CsMnFeP2 (Cmme) / r2SCAN+rVV10 / E<sub>form</sub> -0.62 eV/atom
Na<sub>2</sub>MgTe<sub>2</sub> (Ibam) / r2SCAN+rVV10 / E<sub>form</sub> -1.07 eV/atom
CuAgTl2Te2 (P-4m2) / DFT (r2SCAN) / E<sub>form</sub> -0.18 eV/atom
Mg<sub>2</sub>PtO<sub>4</sub> (Imma) / r2SCAN+rVV10 / E<sub>form</sub> -2.03 eV/atom
TiAl<sub>2</sub>Si (I4/mmm) / DFT (r2SCAN) / E<sub>form</sub> -0.41 eV/atom
PbYVWO<sub>8</sub> (I-4) / DFT (r2SCAN) / E<sub>form</sub> -2.64 eV/atom
strontium nickelate (I4/mcm) / DFT (r2SCAN) / E<sub>form</sub> -1.75 eV/atom
K<sub>2</sub>VO<sub>3</sub> (Cmcm) / r2SCAN+U+rVV10 / E<sub>form</sub> -2.30 eV/atom